We ran HSE06 on Rb2CrF5 in No. 123 (+4.5% biaxial strain in the (001) plane, other dimensions held) and found that its theoretical band gap is 5.2 eV.
We ran HSE06 on La2LuO3 in No. 164 and found that its theoretical band gap is 0.0 eV.